DFT results

At the HISS level, tetragonal Ta4WRu3 intermetallic (I4/mmm, tetragonal) shows a mean density of states in a window of roughly ±0.4 eV centred on E_F of 0.466 states/eV per atom.
At the AM05 level, monoclinic MgRuO4 (magnesium ruthenium oxide) (P2/c, monoclinic) shows a formation energy from the elements of -1.5 eV/atom.
According to optB86b-vdW, monoclinic Ti4CoAl3 intermetallic (Cm, monoclinic) has a calculated VBM–CBM gap of 0.0 eV.
According to SOGGA, Mn substituting for Ti in TiCr2 (Fd-3m) (1 in 8) has a mean density of states in a window of roughly ±0.4 eV centred on E_F of 0.776 states/eV per atom, a spin polarization near E_F of 14.59 %, a net spin magnetic moment per cell of 1.343 μB and a largest local magnetic moment (spin contribution) of 1.966 μB.
At the HSE03+SOC level, the (110) surface of TaNiAl2 (P4/mmm) (10.0 Å film) (remark: doubtful: it includes the strain energy of another functional's geometry) shows an E_surf of 2.0 J m⁻².
According to PET-MAD-S 1.6 (machine-learned potential), tetragonal MgRh3In2 intermetallic (P4/mmm, tetragonal) has a Voigt–Reuss–Hill shear modulus of 75.02 GPa, a VRH Young's modulus of 189.5 GPa, an elastic stiffness constant C11 of 217.7 GPa, an elastic stiffness constant C12 of 96.00 GPa, an elastic stiffness constant C13 of 87.97 GPa and an elastic stiffness constant C33 of 219.5 GPa.
According to optPBE-vdW, a Ge atom occupying a Ga lattice site in tetragonal Zn2Ga intermetallic (I4/mmm, tetragonal) (1 of 9 replaced) (remark: doubtful: it includes the strain energy of another functional's geometry) has an energy of substitution of 0.5 eV.
At the HSE06 level, tetragonal MgSc2Au intermetallic (P4/mmm, tetragonal) shows a bulk modulus K of 81 GPa.
According to optPBE-vdW, monoclinic Sc6SnSe5 (scandium tin selenide) (C2/m, monoclinic) has a mean density of states in a window of roughly ±0.4 eV centred on E_F of 0.584 states/eV per atom.
According to r2SCAN, the (001) facet of tetragonal Ca4PbTe5 (calcium lead telluride) (I4/mmm, tetragonal) (film 15.8 angstroms in thickness) has a calculated E_g (direct) of 1.604 eV.
At the PET-OMAD-S (machine-learned potential) level, InGaAl4Sb4As2 (Cm) shows a v_L (polycrystal) of 4.426 km s⁻¹, a speed of sound (shear waves, polycrystal) of 2.474 km s⁻¹ and a Debye temperature (elastic) of 270.8 K.
According to optPBE-vdW, the (101) facet of tetragonal MgLa2Cu2 intermetallic (P4/mbm, tetragonal) (film 7.0 angstroms in thickness) has a work function of 3.1 eV.